DFT results

r2SCAN predicts that the In atom at the [1-210]-axis symmetric tilt grain boundary on the (10-12) plane of hcp Ru (on a Ru site at a distance of 2.9 Å from the grain boundary plane, 1 solute atom per 0.69 nm² of boundary) (remark: this method missed its lab check) has an impurity segregation energy with respect to the substitutional position in bulk Ru (negative = attractive) of -0.23 eV.